First-principles data

compound, space group, theory, result, measured
CoGa₂Zr₆, P6̄2m, r²SCAN, mass density 6.94 g/cm³; energy relative to the most stable decomposition products 13 meV/atom; atomisation energy per atom 5.35 eV per atom; Fermi-level density of states 0.92 per eV per atom, -
Fe8Al, I4/mmm, r²SCAN, mass density 7.34 g/cm³; energy relative to the most stable decomposition products 28 meV/atom; atomisation energy per atom 4.61 eV per atom; Fermi-level density of states 0.62 per eV per atom, -
Se₃Sr₄, R3̄m, r²SCAN, mass density 4.00 g/cm³; energy relative to the most stable decomposition products 43 meV/atom; atomisation energy per atom 4.10 eV per atom; Fermi-level density of states 0.19 per eV per atom, -
CMn₂Zn, P6₃/mmc, r²SCAN, mass density 6.80 g/cm³; energy relative to the most stable decomposition products 20 meV/atom; atomisation energy per atom 3.97 eV per atom; Fermi-level density of states 0.35 per eV per atom, -
S₂Sb₂Te, R3m, vdW-DF-cx, mass density 5.52 g/cm³; energy relative to the most stable decomposition products 22 meV/atom, -
dimorphite (tetraarsenic trisulfide), Pnma, r²SCAN+D4, mass density 3.49 g/cm³; energy relative to the most stable decomposition products 13 meV/atom, "density = 3.6 g/cm³ (dimorphite (II), synthetic)"
C₂GaV₅, Immm, r²SCAN, mass density 6.39 g/cm³; energy relative to the most stable decomposition products 48 meV/atom; atomisation energy per atom 5.66 eV per atom; Fermi-level density of states 0.39 per eV per atom, -
Cd2AsI, Pna21, r²SCAN, mass density 5.20 g/cm³; energy relative to the most stable decomposition products -2 meV/atom; atomisation energy per atom 1.97 eV per atom, -
GdIrO₆Sr₂, C2/m, r²SCAN, mass density 7.36 g/cm³; energy relative to the most stable decomposition products 5 meV/atom; atomisation energy per atom 5.73 eV per atom, -
antiperovskite CSnY₃, -, optB86b-vdW, mass density 5.76 g/cm³; energy relative to the most stable decomposition products -46 meV/atom; Fermi-level density of states 0.43 per eV per atom, -
Hf5O2, C2/c, r²SCAN, mass density 13.49 g/cm³; energy relative to the most stable decomposition products 16 meV/atom; atomisation energy per atom 7.07 eV per atom; Fermi-level density of states 0.26 per eV per atom, -
ordered Sr₀.₂₅Ca₀.₇₅O, C2/m, r²SCAN, mass density 3.86 g/cm³; energy relative to the most stable decomposition products 24 meV/atom; atomisation energy per atom 5.56 eV per atom, -
Cu₂La₃Sn₃, Cmcm, r²SCAN, mass density 7.18 g/cm³; energy relative to the most stable decomposition products 49 meV/atom; atomisation energy per atom 4.35 eV per atom; Fermi-level density of states 0.48 per eV per atom, -
Al₅Li₅Sr₂, Pmmm, r²SCAN+rVV10, mass density 2.27 g/cm³; energy relative to the most stable decomposition products 29 meV/atom; atomisation energy per atom 2.74 eV per atom; Fermi-level density of states 0.39 per eV per atom, -
BaNiO3, P63cm, r²SCAN, mass density 6.12 g/cm³; energy relative to the most stable decomposition products -106 meV/atom; atomisation energy per atom 5.00 eV per atom, -
AgAlHg₂Te₄, I4̄2m, r²SCAN, mass density 6.57 g/cm³; energy relative to the most stable decomposition products 3 meV/atom; atomisation energy per atom 2.37 eV per atom, -